Computed values

ordered Ta₀.₅Nb₀.₅O₂ (I4₁/a), neutral missing Nb atom (VNb), Nb-rich conditions / r2SCAN / defect formation enthalpy ΔHf: 1.11 eV
cadmium chromate (Cmcm) / r2SCAN / mass density: 4.42 g/cm^3 / energy above the convex hull of competing phases: -109 meV per atom / E_coh per atom: 4.34 eV atom⁻¹; vs lab value: density = 4.5 g/cm³ (orthorhombic, 298 K)
MnIr₂ (Cmcm) / r2SCAN / atomic volume: 13.8 Å³/atom
orthorhombic lanthanum scandate (Pnma) / r2SCAN / elongation of the Wulff shape: 1.02 / particle flatness (Wulff model): 1.02 / percentage of total facet area from the dominant form in the equilibrium morphology: 59 % / surface energy weighted by Wulff facet area fractions: 1.275 J/m² / formation energy of a 5-nanometer particle: -3.696 eV atom⁻¹ / sphericity (Wulff construction): 0.93
Sc4TiN5 (R-3m) / r2SCAN+rVV10 / formation energy: -2.21 eV atom⁻¹
Ba₂Sc₂O₅ (Pbam) / r2SCAN / surface oxygen vacancy formation energy: 6.06 eV
BaCaPb (Pnma) / r2SCAN+rVV10 / shear elastic modulus: 19 GPa / Young's modulus E: 47 GPa
La₄Pb₂Bi (I4̄2d) / r2SCAN+rVV10 / B0: 51 GPa
Ni2Ga2Ge (P-3m1) / r2SCAN / shear elastic modulus: 66 GPa / Young's modulus E: 170 GPa
Cu₈GaAl₇O₁₆ (R3̄m), (011̄5) surface plane / r2SCAN / surface energy γ: 1.53 J/m²
Zr2TcAl3 (P63/mmc), (21-30) surface / r2SCAN / workfunction: 3.91 eV
ScZr₂Sb (Cmcm) / r2SCAN / atomic volume: 23.5 Å³/atom
HfMn₆GaSn₅ (P6̄m2) / r2SCAN / maximum local magnetic moment: 3.49 μ_B / magnetisation μ0M: 0.00 T / magnitude of the spin polarization at the Fermi level: 0.00 % / energy by which FM order is favored over the best competing order: -22 meV per magnetic atom
K₂AuGa (P4/nmm) / r2SCAN+rVV10 / atomic volume: 35.4 Å³/atom
Mo₂Ni₆P₃ (Pmmn), (010) surface plane / r2SCAN (remark: on the Ni side of (010), next to Mo and Ni) / r2SCAN dissociative adsorption energy of H₂ (adjacent fragments): -1.78 eV
Ba16HgMn7I48 (P-1) / r2SCAN+U+rVV10 / B0: 21 GPa